With r²SCAN+rVV10, we obtain for the removal of one surface atom as SiF(g) on Si(100)(2×1)-H (one H atop each dimer atom) with 0.8 F per nm² substituted for H (surface unit cell of 1.18 nm²) (remark: not checked against measurements; an upper bound) a lowest-energy removal cost among the sites examined, any ligands taken off the surface of 6.26 eV. Calculations on the removal of one surface atom as AlF3(g) on initially bare AlN(10-10), after adsorbing 9.7 HF per nm² (0.93 nm² cell) with r²SCAN+rVV10 (remark: not checked against measurements; a rebuilt layer, which a real surface needn't reach; an upper bound) yield a lowest-energy removal cost among the sites examined, any ligands taken off the surface of 2.67 eV.